DFT results

## bare Mo(110), band of the symmetric Mo-C stretch of CH bonded to two C and two Mo (mixed with the skeletal bend at CH bonded to two C and two Mo; Mo-C stretch of CH bonded to two C and Mo; one mode per cell) at the reacting site before the step C5H5* + H* → CpH (earlier: CpH dissociates at a bond to H), 1.1 nm² cell
r2SCAN+rVV10 results
remark: not checked against measurements
IR intensity per cell from the dynamic dipole normal to the surface: 0.1 km/mol